Calculated properties

* RbCaVI6 (space group P312): GGA-PBEsol density of states N(E) averaged over approximately EF ± 0.4 eV 0.456 states/eV per atom, spin polarisation near the Fermi level 99.44 %, maximum local spin moment 1.944 μB
* Ba2Zn4Ga3Ge (space group C222, orthorhombic): GGA-PBEsol density of states N(E) averaged over approximately EF ± 0.4 eV 0.448 states/eV per atom
* HfIrCu4 (space group F-43m, cubic): BEEF-vdW density of states N(E) averaged over approximately EF ± 0.4 eV 0.628 states/eV per atom
* V2GaC (space group P6_3/mmc, hexagonal), Y atom occupying a vanadium lattice site (Y_{V}), 25% Y doping: GGA-PBEsol (remark: doubtful: the average over energy may be far from the value at the Fermi level itself, and can even change the other way) density of states N(E) averaged over approximately EF ± 0.4 eV 0.562 states/eV per atom
* LaCu2GaSn (space group P4/nmm, tetragonal): r2SCAN+SOC density of states N(E) averaged over approximately EF ± 0.4 eV 0.416 states/eV per atom
* CaLa2CoBi (space group P4/mmm): HSE12 density of states N(E) averaged over approximately EF ± 0.4 eV 0.411 states/eV per atom
* LaRhAl11 (space group P-1, triclinic), neutral Al vacancy defect (VAl) (next to 10 Al), 26 atoms per supercell: vdW-DF-cx density of states N(E) averaged over approximately EF ± 0.4 eV 0.400 states/eV per atom
* Sr2Ag4BiSb3 (space group P-4m2, tetragonal), Pb atom occupying a Sb lattice site (PbSb) (4-fold site), 1 in every 12 substituted: BEEF-vdW density of states N(E) averaged over approximately EF ± 0.4 eV 0.256 states/eV per atom
* Y5Ge3 (space group Fmmm), neutral H interstitial, 32-atom cell: r²SCAN density of states N(E) averaged over approximately EF ± 0.4 eV 0.838 states/eV per atom
* Pt8GaCu7 (space group P2/m), far pair: r2SCAN+SOC density of states N(E) averaged over approximately EF ± 0.4 eV 0.455 states/eV per atom
* NbIrNiZn (space group I-4m2, tetragonal): r²SCAN (remark: doubtful: the average over energy may be far from the value at the Fermi level itself, and can even change the other way) density of states N(E) averaged over approximately EF ± 0.4 eV 0.547 states/eV per atom
* V3Ru5 (space group Pbam): HSE06 density of states N(E) averaged over approximately EF ± 0.4 eV 0.317 states/eV per atom
* Sr8Sn6SiGe (space group Fmm2): LDA density of states N(E) averaged over approximately EF ± 0.4 eV 0.436 states/eV per atom
* Zr3Ni8Al (space group Cm, monoclinic), neutral Ni vacancy defect (VNi) (site 1 of 4), 36 atoms per supercell: r²SCAN density of states N(E) averaged over approximately EF ± 0.4 eV 0.732 states/eV per atom
* Pt12GaPbAl2 (space group I4/mmm, tetragonal): GGA-PBEsol density of states N(E) averaged over approximately EF ± 0.4 eV 0.531 states/eV per atom, arithmetic mean of the Voigt and Reuss shear moduli 83.11 GPa, polycrystalline Young's modulus (Hill) 223.3 GPa, maximum zone-centre vibrational frequency of the computational cell 259.4 1/cm, alloy formation enthalpy from the P4/mmm parent compounds Pt6PbAl and Pt6GaAl 11.98 meV/atom, isotropic Poisson ratio (VRH) 0.344
* Nb2WCo8Al (space group R3m): r²SCAN density of states N(E) averaged over approximately EF ± 0.4 eV 1.298 states/eV per atom
* Ca3CuGa3Sn2 (space group P-62m): rMS-RPBEl density of states N(E) averaged over approximately EF ± 0.4 eV 0.330 states/eV per atom
* MnRu3Ir2 (space group P2/m, monoclinic): vdW-DF-C09 density of states N(E) averaged over approximately EF ± 0.4 eV 1.024 states/eV per atom, spin polarisation near the Fermi level 2.29 %, maximum local spin moment 1.610 μB
* La3Co2Sn7 (space group P2/m, monoclinic), neutral Sn vacancy defect (VSn) (site 1 of 4), 24 atoms per supercell: GGA-PBEsol density of states N(E) averaged over approximately EF ± 0.4 eV 0.661 states/eV per atom
* W7Cr6 (space group R-3m): HSE06 density of states N(E) averaged over approximately EF ± 0.4 eV 0.728 states/eV per atom
* PdZn3 (space group I4/mmm, tetragonal), neutral Zn vacancy defect (VZn) (site 1 of 2), 36 atoms per supercell: GGA-PBEsol density of states N(E) averaged over approximately EF ± 0.4 eV 0.265 states/eV per atom
* CaCoPdGe2 (space group I-4m2, tetragonal): vdW-DF-cx density of states N(E) averaged over approximately EF ± 0.4 eV 0.654 states/eV per atom, spin polarisation near the Fermi level -5.78 %, maximum local spin moment 0.704 μB
* Ba3Sr2Sb3 (space group P6_3/mcm, hexagonal): r2SCAN+SOC density of states N(E) averaged over approximately EF ± 0.4 eV 0.375 states/eV per atom
* SrMgNiGa (space group R3m, rhombohedral), Ba atom occupying a Sr lattice site (BaSr), 1 in every 8 substituted: rev-vdW-DF2 density of states N(E) averaged over approximately EF ± 0.4 eV 0.676 states/eV per atom